Simulation summary

We ran r2SCAN on Hf2Zr6Pd3Ag [P4/mmm] and found that its mean Bader charge (Pd) is -1.55 e and its mean Bader charge (Ag) is -1.13 e.